formula & space group & system & theory & remark & p contribution to the site's PAW-sphere spin magnetisation [electrons] \\
\hline
monoclinic HfO2 & - & (Zr_Hf–N_i) defect complex, charge +2, spin 1/2, about C1 symmetry, nucleus: O with 1 N at 1.35 Å and 3 Hf at 2.21 to 2.43 Å, 1.35 Å from the atom with the most spin & hybrid DFT (HSE06) & - & 0.103 \\
β-Ga2O3 & C2/m, #12 & (Fe_Ga–Mg_Ga) defect complex, charge +1, spin 3/2, on the Ga site with 6 O at a mean 2.00 Å and the Ga site with 6 O at a mean 2.00 Å, about C1 symmetry, nucleus: O with 1 Fe at 1.91 Å, 2 Ga at 1.91 to 2.07 Å and 1 Mg at 2.20 Å, 1.91 Å from the atom with the most spin & hybrid DFT (HSE06) & the ground state is unsure & -0.021 \\
α-Al2O3 & - & (Y_Al–O_i) defect complex, charge +1, spin 1/2, about C1 symmetry, nucleus: O with 3 Al at 1.85 to 1.98 Å and 1 Y at 2.31 Å, 3.34 Å from the atom with the most spin & hybrid DFT (HSE06) & - & 0.041 \\
w-AlN & - & Ir_Al defect, charge +1, spin 1/2, about C1 symmetry, nucleus: N with 3 Al at 1.87 to 1.92 Å and 1 Ir at 1.99 Å, 1.99 Å from the atom with the most spin & hybrid DFT (HSE06) & - & 0.064 \\
m-ZrO2 & - & (C_O–Ta_Zr) defect complex, charge 0, spin 1/2, on the O site with 4 Zr at a mean 2.21 Å, about C1 symmetry, nucleus: O with 3 Zr at 2.15 to 2.28 Å and 1 Ta at 2.21 Å, 2.54 Å from the atom with the most spin & hybrid DFT (HSE06) & this charge is never the stable one & 0.044 \\
cubic Y2O3 & Ia-3, #206 & (Al_Y–H_i) defect complex, charge 0, spin 1/2, on the Y site with 6 O at a mean 2.28 Å, about C1 symmetry, nucleus: O with 4 Y at 2.23 to 2.31 Å and 1 H at 2.49 Å, 2.49 Å from the atom with the most spin & hybrid DFT (HSE06) & this charge is never the stable one & 0.029 \\
alpha-quartz GeO2 & - & (Hf_Ge–N_O) defect complex, charge +1, spin 1, about C1 symmetry, nucleus: O with 2 Ge at 1.74 Å, 3.04 Å from the atom with the most spin & hybrid DFT (HSE06) & - & 0.008 \\
periclase (MgO) & - & (F_O–Ti_Mg) defect complex, charge 0, spin 3/2, about Cs symmetry, nucleus: O with 6 Mg at 2.10 to 2.13 Å, 3.58 Å from the atom with the most spin, mean of 2 alike & hybrid DFT (HSE06) & - & 0.003 \\